Computed values

## amorphous InGaZnO4 with a low mass density of 5.53 g cm⁻³, 96 O atoms, pristine structure from quench run 8
LAK on r2SCAN geometries results
remark: such values missed their lab check; a learned potential made the glass
mean absolute C_Q(¹⁷O) (all sites): 3.69 MHz
mean absolute value of C_Q (e²qQ/h) for ¹⁷O at the 57 sites bound to 3 metal centres: 4.55 MHz
mean absolute value of C_Q (e²qQ/h) for ¹⁷O at the 39 sites bound to 4 metal centres: 2.44 MHz

## amorphous Ga-Zn oxide (Ga:Zn = 1:5), 78 O atoms, defect-free, quenched sample 2
r²SCAN results
remark: such values missed their lab check; a learned potential made the glass
mean absolute C_Q(¹⁷O) (all sites): 3.08 MHz
mean absolute value of C_Q (e²qQ/h) for ¹⁷O at the 23 sites bound to 3 metal centres: 4.52 MHz
mean absolute value of C_Q (e²qQ/h) for ¹⁷O at the 54 sites bound to 4 metal centres: 2.50 MHz

## amorphous In-Zn oxide (In:Zn = 1:2), 84 O atoms, defect-free, quenched sample 2
HSE06 on r2SCAN geometries results
remark: such values missed their lab check; a learned potential made the glass
mean absolute C_Q(¹⁷O) (all sites): 2.86 MHz
mean absolute value of C_Q (e²qQ/h) for ¹⁷O at the 12 sites bound to 3 metal centres: 4.25 MHz
mean absolute value of C_Q (e²qQ/h) for ¹⁷O at the 69 sites bound to 4 metal centres: 2.66 MHz
mean absolute value of C_Q (e²qQ/h) for ¹⁷O at the 3 sites bound to 5 metal centres: 1.86 MHz

## amorphous mixed oxide of indium, gallium and zinc in the atomic proportions 2:1:2, 91 O atoms, pristine structure from quench run 1
LAK on r2SCAN geometries results
remark: such values missed their lab check; a learned potential made the glass
mean absolute C_Q(¹⁷O) (all sites): 2.94 MHz
mean absolute value of C_Q (e²qQ/h) for ¹⁷O at the 37 sites bound to 3 metal centres: 4.09 MHz
mean absolute value of C_Q (e²qQ/h) for ¹⁷O at the 54 sites bound to 4 metal centres: 2.16 MHz

## Ga2O3 with an amorphous structure, 108 O atoms, pristine structure from quench run 2
r2SCAN with semicore states results
remark: such values missed their lab check; a learned potential made the glass
mean absolute C_Q(¹⁷O) (all sites): 5.00 MHz
mean absolute value of C_Q (e²qQ/h) for ¹⁷O at the 3 sites bound to 2 metal centres: 5.42 MHz
mean absolute value of C_Q (e²qQ/h) for ¹⁷O at the 93 sites bound to 3 metal centres: 5.31 MHz
mean absolute value of C_Q (e²qQ/h) for ¹⁷O at the 12 sites bound to 4 metal centres: 2.53 MHz

## amorphous mixed oxide of indium, gallium and zinc in the atomic proportions 5:1:3, 96 O atoms, pristine structure from quench run 1
HSE06 on r2SCAN geometries results
remark: such values missed their lab check; a learned potential made the glass
mean absolute C_Q(¹⁷O) (all sites): 2.93 MHz
mean absolute value of C_Q (e²qQ/h) for ¹⁷O at the 23 sites bound to 3 metal centres: 4.35 MHz
mean absolute value of C_Q (e²qQ/h) for ¹⁷O at the 73 sites bound to 4 metal centres: 2.48 MHz

## amorphous mixed oxide of indium, gallium and zinc in the atomic proportions 5:1:6, 90 O atoms, pristine structure from quench run 3
r2SCAN with semicore states results
remark: such values missed their lab check; a learned potential made the glass
mean absolute C_Q(¹⁷O) (all sites): 2.99 MHz
mean absolute value of C_Q (e²qQ/h) for ¹⁷O at the 24 sites bound to 3 metal centres: 4.27 MHz
mean absolute value of C_Q (e²qQ/h) for ¹⁷O at the 65 sites bound to 4 metal centres: 2.55 MHz

## amorphous mixed oxide of indium, gallium and zinc in the atomic proportions 2:1:3, 90 O atoms, pristine structure from quench run 1
r²SCAN results
remark: such values missed their lab check; a learned potential made the glass
mean absolute C_Q(¹⁷O) (all sites): 2.90 MHz
mean absolute value of C_Q (e²qQ/h) for ¹⁷O at the 21 sites bound to 3 metal centres: 4.27 MHz
mean absolute value of C_Q (e²qQ/h) for ¹⁷O at the 68 sites bound to 4 metal centres: 2.50 MHz

## a-In-Zn-O (cation ratio In:Zn = 1:3), 81 O atoms, pristine structure from quench run 2
r²SCAN results
remark: such values missed their lab check; a learned potential made the glass
mean absolute C_Q(¹⁷O) (all sites): 2.33 MHz
mean absolute value of C_Q (e²qQ/h) for ¹⁷O at the 5 sites bound to 3 metal centres: 4.08 MHz
mean absolute value of C_Q (e²qQ/h) for ¹⁷O at the 67 sites bound to 4 metal centres: 2.23 MHz
mean absolute value of C_Q (e²qQ/h) for ¹⁷O at the 9 sites bound to 5 metal centres: 2.13 MHz

## amorphous In-Ga-Zn oxide (In:Ga:Zn = 1:1:2), 90 O atoms, defect-free, quenched sample 1
HSE06 on r2SCAN geometries results
remark: such values missed their lab check; a learned potential made the glass
mean absolute C_Q(¹⁷O) (all sites): 3.67 MHz
mean absolute value of C_Q (e²qQ/h) for ¹⁷O at the 40 sites bound to 3 metal centres: 4.87 MHz
mean absolute value of C_Q (e²qQ/h) for ¹⁷O at the 50 sites bound to 4 metal centres: 2.70 MHz

## amorphous In-Ga-Zn oxide (In:Ga:Zn = 4:1:1), 102 O atoms, defect-free, quenched sample 1
LAK on r2SCAN geometries results
remark: such values missed their lab check; a learned potential made the glass
mean absolute C_Q(¹⁷O) (all sites): 3.06 MHz
mean absolute value of C_Q (e²qQ/h) for ¹⁷O at the 44 sites bound to 3 metal centres: 4.19 MHz
mean absolute value of C_Q (e²qQ/h) for ¹⁷O at the 58 sites bound to 4 metal centres: 2.21 MHz

## amorphous mixed oxide of indium, gallium and zinc in the atomic proportions 1:3:2, 96 O atoms, pristine structure from quench run 4
HSE06 on r2SCAN geometries results
remark: such values missed their lab check; a learned potential made the glass
mean absolute C_Q(¹⁷O) (all sites): 4.60 MHz
mean absolute value of C_Q (e²qQ/h) for ¹⁷O at the 69 sites bound to 3 metal centres: 5.31 MHz
mean absolute value of C_Q (e²qQ/h) for ¹⁷O at the 27 sites bound to 4 metal centres: 2.78 MHz

## In2O3 with an amorphous structure, 108 O atoms, pristine structure from quench run 1
LAK on r2SCAN geometries results
remark: such values missed their lab check; a learned potential made the glass
mean absolute C_Q(¹⁷O) (all sites): 2.85 MHz
mean absolute value of C_Q (e²qQ/h) for ¹⁷O at the 36 sites bound to 3 metal centres: 3.95 MHz
mean absolute value of C_Q (e²qQ/h) for ¹⁷O at the 72 sites bound to 4 metal centres: 2.29 MHz

## a-In-Ga-O (cation ratio In:Ga = 1:1), 108 O atoms, pristine structure from quench run 2
HSE06 on r2SCAN geometries results
remark: such values missed their lab check; a learned potential made the glass
mean absolute C_Q(¹⁷O) (all sites): 4.19 MHz
mean absolute value of C_Q (e²qQ/h) for ¹⁷O at the 64 sites bound to 3 metal centres: 5.20 MHz
mean absolute value of C_Q (e²qQ/h) for ¹⁷O at the 44 sites bound to 4 metal centres: 2.73 MHz

## amorphous mixed oxide of indium, gallium and zinc in the atomic proportions 3:1:2, 96 O atoms, pristine structure from quench run 6
HSE06 on r2SCAN geometries results
remark: such values missed their lab check; a learned potential made the glass
mean absolute C_Q(¹⁷O) (all sites): 3.09 MHz
mean absolute value of C_Q (e²qQ/h) for ¹⁷O at the 27 sites bound to 3 metal centres: 4.61 MHz
mean absolute value of C_Q (e²qQ/h) for ¹⁷O at the 67 sites bound to 4 metal centres: 2.50 MHz

## amorphous mixed oxide of indium, gallium and zinc in the atomic proportions 3:1:1, 98 O atoms, pristine structure from quench run 3
r²SCAN results
remark: such values missed their lab check; a learned potential made the glass
mean absolute C_Q(¹⁷O) (all sites): 3.48 MHz
mean absolute value of C_Q (e²qQ/h) for ¹⁷O at the 43 sites bound to 3 metal centres: 4.54 MHz
mean absolute value of C_Q (e²qQ/h) for ¹⁷O at the 53 sites bound to 4 metal centres: 2.60 MHz